Q: What does optB88-vdW//rev-vdW-DF2 give for the reaction Rh(MeCp)(chd)* + O* → Rh(MeCp)* + cyclo[CH(O)CHCH2CH2CHCH]* on Rh(211) (chd: 1,3-cyclohexadiene) (remark: the same calculation in rev-vdW-DF2 missed its lab check; the barrier may be too low, as DFT didn't follow the whole path; a lower minimum lies just before the saddle; DFT didn't follow the whole path)?
A: The activation energy relative to the separately adsorbed reactants is 1.51 eV.

Q: What does LAK ΔSCF on r2SCAN geometries give for an In atom (neighbours O at 2.04, 2.06, 2.13, 2.21 and 2.23 Å; nearest metal Ga at 3.13 Å) in low-density non-crystalline InGaZnO4 (mass density 4.75 g/cm³) (pristine structure from quench run 6) (remark: not checked against measurements; a learned potential made the glass)?
A: The In 3d chemical shift in binding energy, referenced to the average of all In sites in the defect-free film is -0.45 eV.

Task: estimate the ωB97M-V/SMD//B3LYP-D4 with no outer waters result for [Hf(OH)5(H2O)]- (solvent: water) (oct., spin mult. 1).
Answer: E(HOMO) -10.175 eV, E(LUMO) (may correspond to a diffuse state) 0.758 eV, ΔE_solv (continuum model) -356.9 kJ/mol and total dipole moment (COM origin) 8.12 D

Task: estimate the rev-vdW-DF2//r2SCAN+rVV10 result for the reaction O-[C4H12NSi]* + HfCp(NMe2)3 → O-Hf(C5H5)(NMe2)2* + [C4H12NSi]NMe2 (HfCp(NMe2)3 = (cyclopentadienyl)tris(dimethylamido)hafnium) at a full inhibitor layer of bis(dimethylamino)dimethylsilane (bound by SiMe2(NMe2)2 + H* → SiC4H12N* + C2H7N; 2.1 per nm²), less one molecule per cell, on OH-terminated amorphous SiO2 (4.1 OH nm⁻²) (A = 1.45 nm² per cell) (remark: not checked against measurements; one patch of a glass that a learned potential made; the reference layer relaxed to a lower form; the slab has a lower form).
Answer: saddle-point energy relative to the isolated reactants 1.43 eV, activation barrier relative to the adsorbed state 2.23 eV, ΔE_r for forming the adsorbed products from the non-interacting reactants -0.08 eV and ΔE_r for non-interacting reactants going to non-interacting products -0.37 eV

Task: estimate the r2SCAN on r2SCAN+rVV10 geometries result for a Cl atom (bonded to Ta, and to Al of the surface; one of 3 alike) of intact adsorbed TaCl5 on bare α-Al2O3 (0001) substrate (0.73 nm⁻² coverage).
Answer: Bader charge on Cl in the ground state -0.68 e, q_Bader(Cl) with the core hole (hole charge included) 0.01 e, Bader electron gain ΔN of the adsorbate in response to core ionization (overestimates the transferred charge) 0.20 and spread of initial-state Cl 2p3/2 binding-energy shifts over like sites (maximum minus minimum) 0.26 eV

Task: estimate the HSE06 + transition-state theory with a kT/h prefactor result for near-interface N vacancy in Si3N4/Si(001) (0.3 Å into the amorphous Si3N4 from interface 1, total charge +1, reaction: among the atoms of the N vacancy + H2, a step that breaks H-H and forms Si-H, Si-N and Si-H) (remark: one path at one site in one model; a more direct path may be much lower; not checked against measurements).
Answer: log10 of the ZPE-corrected reverse rate constant in s⁻¹ at 125 °C -15.3 and log10 of the ZPE-corrected reverse rate constant in s⁻¹ at 400 °C -3.5

Q: What does scalar-relativistic r2SCAN give for an isolated pair of neutral Kr and La atoms (lowest electronic state found)?
A: The highest occupied molecular orbital (HOMO) energy at r = 1.4 Å is -2.90 eV, the highest occupied molecular orbital (HOMO) energy at r = 1.5 Å is -2.81 eV, the highest occupied molecular orbital (HOMO) energy at r = 1.6 Å is -2.44 eV, the highest occupied molecular orbital (HOMO) energy at r = 1.8 Å is -2.77 eV, the highest occupied molecular orbital (HOMO) energy at r = 2 Å is -2.74 eV and the highest occupied molecular orbital (HOMO) energy at r = 2.2 Å is -2.85 eV.

Q: What does LAK give for NbS (space group P-6m2) (r2SCAN structure)?
A: The ballistic conductance per unit area across the (0001) plane is 1.07 ×10¹⁵ S/m², the ballistic conductance per unit area across the (10-10) plane is 0.822 ×10¹⁵ S/m², the ballistic conductance per unit area across the (11-20) plane is 0.826 ×10¹⁵ S/m² and the ballistic conductance per unit area across the (10-11) plane is 0.945 ×10¹⁵ S/m².

Q: What does r2SCAN+rVV10 give for the reaction GeH3Cl(g) → GeH3* + Cl* (dissociative adsorption) at the two atoms of one dimer (bare Si and bare Si) on otherwise saturated H/Si(001)-(2×1) surface (in-plane supercell area of 2.36 nm²)?
A: The saddle-point distance R(Ge···Si) of the bond formed in the reaction is 3.22 Å, the saddle-point distance R(Cl···Si) of the bond formed in the reaction is 2.30 Å and the TS bond length of the scissile Ge-Cl bond is 2.36 Å.

Q: What does ωB97M-V//ωB97X-D3(BJ) give for the gas-phase dissociative ionization e⁻ + ZnMe(hmds) → ZnMe⁺ + hmds + 2 e⁻ (hmds: bis(trimethylsilyl)amido) (remark: not checked against measurements)?
A: The E_th (thermochemical, 0 K) is 11.32 eV.

Task: estimate the PBE0-D3(BJ) result for the gas-phase reaction SnEt4 + NH3 → SnEt3(NH2) + C2H6 (remark: not checked against measurements; the barrier from the reactants' complex may be much higher).
Answer: single-step enthalpy barrier at 298 K from separated reactants 158.4 kJ/mol and ΔS‡ (298 K, 1 bar), one step, relative to separated reactants -145 J/(mol K)

Task: estimate the B2GP-PLYP-D3(BJ)//ωB97X-D3(BJ) result for the gas-phase dissociation Mo(MeCp)(CO)(NO) → Mo(CO)(NO) + MeCp (remark: not checked against measurements; the double hybrid and the other functionals disagree; a ground state's spin is unsure; spin-contaminated).
Answer: bond cleavage energy at 0 K 5.65 eV